Computed values

With r2SCAN+rVV10, we obtain for Pd3SnO5 in Cmmm a net spin moment of 0.00 μB per atom.
Calculations on half-Heusler PtGdSb with r2SCAN meta-GGA yield a net spin moment of 0.00 μB per atom.
With r2SCAN meta-GGA, we obtain for Ta2Ru3 in I4/mmm (remark: the magnetic order is undecided) a net spin moment of 0.10 μB per atom.
Calculations on Ni2BaSiO6 in P1, no. 1 with r2SCAN+U yield a net spin moment of 0.00 μB per atom.
With r2SCAN meta-GGA, we obtain for CuV in P4/nmm, no. 129 a net spin moment of 0.00 μB per atom.
Calculations on LiMgTi4V2N8 in C222 with r2SCAN meta-GGA yield a net spin moment of 0.00 μB per atom.
Calculations on CuNi2PtO5 in Cmcm with r2SCAN+U (remark: the magnetic order is undecided) yield a net spin moment of 0.00 μB per atom.
Calculations on In3CaGe4 in I-4m2, no. 119 with r2SCAN meta-GGA yield a net spin moment of 0.00 μB per atom.
With r2SCAN meta-GGA, we obtain for Ir2CoMn in Pmma, no. 51 a net spin moment of 0.00 μB per atom.
With r2SCAN meta-GGA, we obtain for Al6Ge in P21/m, no. 11 a net spin moment of 0.00 μB per atom.
Calculations on YCoTiI7 in C2 with r2SCAN+U+rVV10 yield a net spin moment of 0.00 μB per atom.
Calculations on Ga9Ni8Mg17O17 in P4/mmm, no. 123 with r2SCAN meta-GGA yield a net spin moment of 0.00 μB per atom.
Calculations on Cr8AlCu2GdS16 in P-4m2, no. 115 with r2SCAN meta-GGA yield a net spin moment of 0.00 μB per atom.
With r2SCAN meta-GGA, we obtain for La7B in C2/m a net spin moment of 0.00 μB per atom.
Calculations on Cu3As2 in R-3m with r2SCAN+rVV10 yield a net spin moment of 0.00 μB per atom.
With r2SCAN meta-GGA, we obtain for VZnC in P2/m a net spin moment of 0.00 μB per atom.